Computed values

r²SCAN with spin-orbit coupling predicts that anti-Ruddlesden-Popper Ca4Sb2O has a r2SCAN valence-band split-off energy of 0.557 eV, a r²SCAN spin-splitting energy ΔE at the VBM of 0.000 meV, a r2SCAN k-linear spin-splitting coefficient at the VBM of 0.00 eV Å, a relative weight of the Rashba component in the r2SCAN valence-band-edge spin texture of 0.00 % and a r²SCAN spin-splitting energy ΔE at the CBM of 0.000 meV.